Simulation summary

| compound | space group | system | theory | result |
|---|---|---|---|---|
| manganese uranium nitride MnU$_4$N$_8$ | P4/mmm | - | r2SCAN | calculated band gap E$_g$ 0.00 eV |
| yttrium titanium iridium oxide Y$_7$TiIr$_{16}$O$_{48}$ | P31m | - | r2SCAN | ρ$_{calc}$ 8.57 g/cc; energy relative to competing phases 101 meV atom⁻¹; cohesion energy 5.57 eV/atom; electronic density of states at the Fermi level N(E$_F$) 0.25 per eV per atom |
| Al$_2$In$_4$O$_{11}$Si$_3$ | P2$_1$2$_1$2 | - | HSE06 | average volume per atom 16.9 Å^3/atom |
| MgV$_{10}$Cu$_7$ intermetallic | C2/m | - | r2SCAN | ρ$_{calc}$ 6.90 g/cc; energy relative to competing phases 43 meV atom⁻¹; cohesion energy 4.18 eV/atom; electronic density of states at the Fermi level N(E$_F$) 0.68 per eV per atom |
| Ag3Ir4O14 | R-3m | - | r2SCAN | heat of formation -0.55 eV/atom |
| Hf15PtGe16 | Cm | - | r2SCAN | rigidity modulus 51 GPa; Young's modulus 135 GPa |
| NiIr11PtCdSn12Bi2 | P3m1 | - | r2SCAN | average volume per atom 20.3 Å^3/atom |
| MoO$_6$Te | P2$_1$ | (001) facet | HSE06, as a correction to r2SCAN+rVV10 | IP (HSE06) 10.14 eV; HSE06 electron affinity of the most stable surface 6.37 eV |
| AlMoO$_{12}$P$_3$ | R-3 | - | r2SCAN | average volume per atom 12.9 Å^3/atom |
| F$_5$K$_2$OSb | P2$_1$/m | - | r2SCAN | rigidity modulus 13 GPa; Young's modulus 34 GPa |
| CuPt-ordered InAs$_{0.5}$P$_{0.5}$ | - | - | r2SCAN | rigidity modulus 31 GPa; Young's modulus 81 GPa |
| Al$_3$Ga$_5$GeO$_{14}$ | Cm | - | DD-r2SCANH with spin-orbit coupling | calculated band gap E$_g$ 6.37 eV |
| barium antimonide Ba$_4$Sb$_3$ | I-43d | - | r2SCAN+rVV10 | rigidity modulus 16 GPa; Young's modulus 40 GPa |
| Lu3ThV4O12 | Pm | - | r2SCAN | heat of formation -3.28 eV/atom |
| barium platinum zirconium sulfide Ba$_3$PtZrS$_6$ | C2/c | - | HSE06 | calculated band gap E$_g$ 2.21 eV |
| nickel silicide Ni$_3$Si$_2$ | Cmcm | C interstitial defect | r2SCAN | E$_{bind}$ (single C interstitial) -2.58 eV; volume change on inserting one C atom 9.1 Å^3; difference in total cell magnetic moment (with minus without one interstitial C atom) 0.00 Bohr magnetons |
| magnesium vanadium fluoride MgV$_2$F$_{12}$ | P-3 | - | r2SCAN+U+rVV10 | calculated smallest direct gap 3.65 eV |
| La3BiO6 | Ia-3 | - | HSE06 | heat of formation -2.90 eV/atom |
| AgCd4Al(BF4)4F10 | P-1 | - | r2SCAN+rVV10 | heat of formation -2.76 eV/atom |
| strontium manganese titanium oxide Sr$_2$MnTiO$_6$ | P4/mbm | - | r2SCAN | average volume per atom 11.4 Å^3/atom |
| LiPt$_3$ intermetallic | Pm-3m | - | r2SCAN | bulk modulus B 204 GPa |
| chromium zirconium telluride Cr$_2$ZrTe$_4$ | Cm | - | r2SCAN+rVV10 | average volume per atom 26.1 Å^3/atom |
| SrScHf2N4 | R-3m | (0001) surface | r2SCAN | surface energy σ 1.17 J m-2 |
| cesium zirconium gallium antimonide CsZr$_4$Ga$_2$Sb$_2$ | Cmmm | - | r2SCAN | rigidity modulus 39 GPa; Young's modulus 97 GPa |